DFT results

Cu Σ5 (001) twist GB (fcc) with Zn, solute swapped for a Cu atom 1.1 Å from the plane of the boundary, one per 0.64 nm² of boundary area | r2SCAN (remark: this method missed its lab check) | dopant or impurity segregation energy, bulk Cu substitutional site as zero (negative if trapped): -0.07 eV